Al2Nb3 [#127], (100) facet, 7.0 Å thick film by PBEsol -> work function 4.3 eV
MgCoGa2 [P21/c], (010) surface, 10.7 Å film by r2SCAN -> work function 4.6 eV
Mo2VTiN4 [#156], (11-20) facet, 5.6 Å thick film by r2SCAN -> work function 3.8 eV
NiRh4 [#87], (110) facet, 12.5 Å thick film by r2SCAN -> work function 4.7 eV